[r2SCAN] rhombohedral CsNbO3 (caesium niobate) in R3m: calculated band gap = 3.62 eV
[PBEsol] monoclinic ZnSiO3 (zinc metasilicate) in Cm: mean electron mass = 0.31 m_e